crystal  case  theory  remark  result
MoO2Cl2* + H* → MoO2Cl* + HCl* step on the (110) surface of Mo  -  RPBE//rev-vdW-DF2  this method puts whole depositions too far uphill  reaction energy at infinite separation of the adsorbed species 1.79 eV
low-cristobalite SiO2(101) carrying 4.9 surface-bound OCH3 species per nm²  reaction aniline → NHPh* + H* (by N-H scission, opening one of the surface's Si-O bonds), surface cell area 1.63 nm²  rev-vdW-DF2//r2SCAN+rVV10  not checked against measurements  reaction energy with the products still adsorbed, referenced to the separated reactants 0.96 eV
clean Ru(0001) surface  reaction [C6H17N2Si]* + CoCp(CO)2 → [C6H17N2Si]Co(C5H5)(CO)* + CO (CoCp(CO)2 = dicarbonyl(cyclopentadienyl)cobalt) at a full inhibitor layer of bis(dimethylamino)dimethylsilane (bound by SiMe2(NMe2)2 → SiC6H17N2* + ½ H2; 1.9 per nm²), surface cell area 1.57 nm²  optB88-vdW//r2SCAN+rVV10  not checked against measurements  reaction energy with the products still adsorbed, referenced to the separated reactants 0.93 eV; energy of the separated products relative to the separated reactants 1.28 eV
reaction Al(acac)(CH3)* → Al(acac)* + CH3* on Rh(211)  acac: acetylacetonate  r2SCAN+rVV10//rev-vdW-DF2  this method puts whole depositions too far uphill; the slab's lower magnetic state isn't used  reaction energy at infinite separation of the adsorbed species -0.40 eV
the reaction CHC(CF2)O* → CHC(CF)O* + F* on Cu(111)  -  optB88-vdW//rev-vdW-DF2  not checked against measurements  reaction energy at infinite separation of the adsorbed species -0.01 eV
splitting of surface-bound HCl into chlorine and hydrogen adatoms on the Si-terminated (021) face of TiSi2 in the C49 structure (a axis shortest, b axis longest)  -  RPBE//rev-vdW-DF2  not checked against measurements  reaction energy at infinite separation of the adsorbed species -1.31 eV
OSG (SiCOH) with two methyl groups per three Si atoms (modeled as Si27C18O45H54)  reaction Si-O + H2O → Si-OH + H-O of one molecule with one Si-O bond, lowest obtained in a survey of bonds of the same type  rev-vdW-DF2 on r2SCAN+rVV10 geometries  the same calculation in r2SCAN+rVV10 missed its lab check on reaction energies; the glass is a bond-switching model  product-state energy with the free molecule plus empty glass as the zero of energy (negative = more stable) -0.45 eV
the reaction Al(CH3CH(CH2)CH3)F* → Al(CH3CH(CH2)CH3)* + F* on Al/Co-terminated CoAl(110)  -  optB88-vdW//rev-vdW-DF2  this method puts whole depositions too far uphill  reaction energy at infinite separation of the adsorbed species 0.56 eV
amorphous Si3N4 with 4.3 NH2 and 4.3 NH per 100 Å² of surface  reaction N-H* + HfCp(NMe2)3 → N-Hf(C5H5)(NMe2)2* + HNMe2 (HfCp(NMe2)3 = (cyclopentadienyl)tris(dimethylamido)hafnium) at a full inhibitor layer of methanesulfonic acid (bound by MeSO3H + NH2* → CH3SO3* + NH3; 3.4 per nm²), surface cell area 1.16 nm²  r2SCAN+rVV10  not checked against measurements; a spectator ligand has slipped on or left its metal; its edge-sharing tetrahedra may be unusually reactive; one patch of a glass that a learned potential made; the slab has a lower form  reaction energy with the products still adsorbed, referenced to the separated reactants 1.57 eV; energy of the separated products relative to the separated reactants 1.69 eV
2×1-reconstructed Si(100) with both atoms of each dimer terminated by one H apiece  reaction Ru(tmm)(CO)3 → Ru(tmm)(CO)2* + CO (Ru(tmm)(CO)3 = tricarbonyl(trimethylenemethane)ruthenium), surface cell area 1.18 nm²  HSE06-D3(BJ)//r2SCAN+rVV10  not checked against measurements  reaction energy with the products still adsorbed, referenced to the separated reactants 0.12 eV; energy of the separated products relative to the separated reactants 0.35 eV; reaction energy for desorption of the gaseous product 0.23 eV
elementary step *Zn(C2H5) + *H → *Zn + *C2H6 over Ir(111)  -  r2SCAN+rVV10//rev-vdW-DF2  this method puts whole depositions too far uphill  reaction energy at infinite separation of the adsorbed species 0.03 eV
a-HfO2 (6.7 OH/nm²)  reaction HfCl4 → HfCl3* + Cl* at a full inhibitor layer of hexanethiol (bound by HexSH + OH* → C6H13S* + H2O; 4.2 per nm²), less one molecule per cell,, surface cell area 1.19 nm²  optB88-vdW//r2SCAN+rVV10  not checked against measurements; one patch of a glass that a learned potential made  reaction energy with the products still adsorbed, referenced to the separated reactants -1.00 eV
clean W(110) surface  reaction HfCl4 → HfCl3* + Cl* at a full inhibitor layer of ethanol (bound by EtOH → C2H5O* + ½ H2; 6.7 per nm²), surface cell area 1.48 nm²  r2SCAN+rVV10  not checked against measurements; a product has no bond to the surface, and might desorb; includes a rearrangement of the surface; the inhibitors move aside, over an unknown barrier  reaction energy with the products still adsorbed, referenced to the separated reactants -1.21 eV
MoO(OH)* → MoO2* + H* on the Si-terminated (10-11) surface of hexagonal MoSi2  -  rev-vdW-DF2  this method puts whole depositions too far uphill  reaction energy at infinite separation of the adsorbed species -0.39 eV
the reaction cyclo[CCHCHCHCHCH]* → CHCHCHCHCHC* on N/Ti-terminated TiN(100)  -  RPBE//rev-vdW-DF2  not checked against measurements  reaction energy at infinite separation of the adsorbed species 2.55 eV